Crystal	Space group	Case	Functional	Remark	Result
hexagonal WMo3S6Se2	P-6m2, no. 187	neutral molybdenum vacancy defect (Vac_Mo) (site 1 of 2), simulation box of 36 atoms	PBE	doubtful: the moment doesn't fit the electron count, so bands are partly filled on this k-mesh	net spin magnetization integrated over the cell 0.758 μB; maximum spin magnetic moment on a single atom 0.155 μB
fluorite-type SrCl2	Fm-3m, no. 225	neutral hydrogen interstitial (H_i), simulation box of 24 atoms	r²SCAN	-	net spin magnetization integrated over the cell 1 μB
orthorhombic GeSiO4	C2221, no. 20	neutral silicon vacancy defect (Vac_Si), simulation box of 24 atoms	PBE	-	net spin magnetization integrated over the cell 4 μB; maximum spin magnetic moment on a single atom 0.970 μB
trigonal MgZnSe2	P3m1, no. 156	gallium substitutional on magnesium (Ga_Mg), 11.1% Ga-doped	RPBE	doubtful: the moment doesn't fit the electron count, so bands are partly filled on this k-mesh	net spin magnetization integrated over the cell 0.749 μB; maximum spin magnetic moment on a single atom 0.195 μB
monoclinic Ga5AlN6	Cm, no. 8	neutral nitrogen vacancy defect (Vac_N) (site 2 of 6), simulation box of 24 atoms	r²SCAN	doubtful	net spin magnetization integrated over the cell 0.292 μB; maximum spin magnetic moment on a single atom 0.016 μB
InGaSe2	-	lead substitutional on indium (Pb_In) in a sheet, 1 in every 9 substituted	vdW-DF-C09	doubtful	net spin magnetization integrated over the cell 0.500 μB; maximum spin magnetic moment on a single atom 0.113 μB
cubic Pb4Se3S	Pm-3m, no. 221	indium substitutional on lead (In_Pb) (next to 6 Se), 1 in every 16 substituted	RPBE	doubtful	net spin magnetization integrated over the cell 0.407 μB; maximum spin magnetic moment on a single atom 0.089 μB
monoclinic Ga5PAs4	Cm, no. 8	neutral antisite arsenic on the gallium sublattice (As_Ga) (site 4 of 5), simulation box of 30 atoms	PBE	doubtful	net spin magnetization integrated over the cell 0.222 μB; maximum spin magnetic moment on a single atom 0.028 μB
MgGeCS	Pmm2	neutral Ge vacancy, 32-atom cell	PBEsol	doubtful: the moment doesn't fit the electron count, so bands are partly filled on this k-mesh	net spin magnetization integrated over the cell 1.708 μB; maximum spin magnetic moment on a single atom 0.341 μB
rhombohedral CsLaS2	R-3m, no. 166	hafnium substitutional on lanthanum (Hf_La), 1 in every 7 substituted	r²SCAN	doubtful	net spin magnetization integrated over the cell 0.221 μB; maximum spin magnetic moment on a single atom 0.019 μB
Ga3AlO6	R3	neutral Ga vacancy (site 2 of 3), 40-atom cell	r²SCAN	-	net spin magnetization integrated over the cell 3 μB; maximum spin magnetic moment on a single atom 0.565 μB
hexagonal WMo3S8	P-6m2, no. 187	bromine substitutional on sulfur (Br_S) (site 4 of 4), 1 in every 24 substituted	rVV10	doubtful	net spin magnetization integrated over the cell 0.257 μB; maximum spin magnetic moment on a single atom 0.036 μB
2H graphite (C)	-	oxygen on a lattice site (O_C) (site 1 of 2), 1 in every 36 substituted	rVV10	doubtful	net spin magnetization integrated over the cell 0.218 μB; maximum spin magnetic moment on a single atom 0.020 μB
trigonal Sn2PtSe6	P-3m1, no. 164	gallium substitutional on tin (Ga_Sn), 1 in every 8 substituted	PBE+D3(BJ)	doubtful	net spin magnetization integrated over the cell 0.429 μB; maximum spin magnetic moment on a single atom 0.023 μB
HT-LiCoO2	-	calcium substitutional on lithium (Ca_Li), 1 in every 7 substituted	WC	doubtful: the moment doesn't fit the electron count, so bands are partly filled on this k-mesh	net spin magnetization integrated over the cell 0.871 μB; maximum spin magnetic moment on a single atom 0.129 μB
orthorhombic HfO2	P21212, no. 18	nitrogen substitutional on oxygen (N_O) (site 3 of 3), 12.5% N-doped	mBJ	-	net spin magnetization integrated over the cell 1 μB; maximum spin magnetic moment on a single atom 0.597 μB
monoclinic SrWO4	C2/c, no. 15	niobium substitutional on tungsten (Nb_W), 1 in every 4 substituted	PBE	-	net spin magnetization integrated over the cell 1 μB; maximum spin magnetic moment on a single atom 0.203 μB
monoclinic SnGe2SiO8	C2, no. 5	aluminum substitutional on germanium (Al_Ge), 1 in every 4 substituted	PBEsol	-	net spin magnetization integrated over the cell 1 μB; maximum spin magnetic moment on a single atom 0.231 μB
tetragonal HfZrSi2O8	I-4m2, no. 119	neutral silicon vacancy defect (Vac_Si) (site 1 of 2), simulation box of 36 atoms	PBEsol	-	net spin magnetization integrated over the cell 3.999 μB; maximum spin magnetic moment on a single atom 0.706 μB
Li2Si2O5	P2	B substituting for Si, 1 in 8	PBE	-	net spin magnetization integrated over the cell 1 μB; maximum spin magnetic moment on a single atom 0.464 μB
triclinic Al4P3Sb	P1, no. 1	silicon substitutional on phosphorus (Si_P) (site 2 of 3), 1 in every 12 substituted	LDA	doubtful	net spin magnetization integrated over the cell 0.199 μB; maximum spin magnetic moment on a single atom 0.042 μB
monoclinic InGa2Al3N6	Cm, no. 8	neutral gallium vacancy defect (Vac_Ga) (site 2 of 2), simulation box of 36 atoms	PBE	-	net spin magnetization integrated over the cell 3.001 μB; maximum spin magnetic moment on a single atom 0.407 μB
trigonal ZrTiS4	P-3m1, no. 164	neutral zirconium vacancy defect (Vac_Zr), simulation box of 24 atoms	LDA	doubtful: the moment doesn't fit the electron count, so bands are partly filled on this k-mesh	net spin magnetization integrated over the cell 1.424 μB; maximum spin magnetic moment on a single atom 0.220 μB
Co2FeSi	Fm-3m	neutral Fe-on-Co antisite, 32-atom cell	PBE	-	net spin magnetization integrated over the cell 42.76 μB; maximum spin magnetic moment on a single atom 2.739 μB
rock-salt SrS	Fm-3m	neutral Sr vacancy, 32-atom cell	PBE	doubtful: the moment doesn't fit the electron count, so bands are partly filled on this k-mesh	net spin magnetization integrated over the cell 1.777 μB; maximum spin magnetic moment on a single atom 0.110 μB
monoclinic YScAlN3	C2/m, no. 12	neutral scandium vacancy defect (Vac_Sc) (site 1 of 2), simulation box of 36 atoms	PBE	doubtful: the moment doesn't fit the electron count, so bands are partly filled on this k-mesh	net spin magnetization integrated over the cell 1.128 μB; maximum spin magnetic moment on a single atom 0.196 μB
MnZnO2	P1	neutral O vacancy (site 3 of 4), 32-atom cell	revPBE	-	net spin magnetization integrated over the cell 0.000 μB; maximum spin magnetic moment on a single atom 4.336 μB
nevskite (BiSe)	-	neutral antisite bismuth on the selenium sublattice (Bi_Se) (site 3 of 3), simulation box of 36 atoms	PBE+D4	doubtful	net spin magnetization integrated over the cell 0.000 μB; maximum spin magnetic moment on a single atom 0.000 μB
InGa3Al2N6	P3m1	Ge substituting for N (site 3 of 6), 1 in 18	MS2	doubtful: the moment doesn't fit the electron count, so bands are partly filled on this k-mesh	net spin magnetization integrated over the cell 0.869 μB; maximum spin magnetic moment on a single atom 0.101 μB
cubic CoAl2O4	Fd-3m, no. 227	silver substitutional on cobalt (Ag_Co), 1 in every 8 substituted	r²SCAN	doubtful: the moment doesn't fit the electron count, so bands are partly filled on this k-mesh	net spin magnetization integrated over the cell 2.533 μB; maximum spin magnetic moment on a single atom 2.530 μB
tetragonal Li3BN2	P42/mnm, no. 136	silicon substitutional on boron (Si_B), 1 in every 4 substituted	r²SCAN	-	net spin magnetization integrated over the cell 1 μB; maximum spin magnetic moment on a single atom 0.143 μB
tetragonal Li2GaAlTe4	I-4, no. 82	bromine substitutional on tellurium (Br_Te), 25% Br-doped	PBE	-	net spin magnetization integrated over the cell 0.973 μB; maximum spin magnetic moment on a single atom 0.194 μB